{"compound": "Zr5Te6", "space_group": "P-3m1, No. 164", "system": "Nb on the Zr site (Nb_Zr) (site 1 of 4), on 1 of 15 sublattice sites", "method": "r2SCAN", "electronic density of states near the Fermi level (within about 0.4 eV) [states/eV per atom]": 0.599}